Compound & Case & Functional & ⁶⁹Ga quadrupolar coupling constant C$_{Q}$ [MHz] & Integrated spin magnetization in the atom's Voronoi volume [electrons] \\
\hline
gallium nitride (GaN) & nearest-neighbor Mn$_{Ga}$–Be$_{Ga}$ pair, charge +1, spin 1, about Cs symmetry, nucleus: Ga with 4 N at 1.92 to 2.04 Å, 3.19 Å from the atom with the most spin, mean of 2 alike & PBEsol on HSE06 geometries & 26.6 & 0.012 \\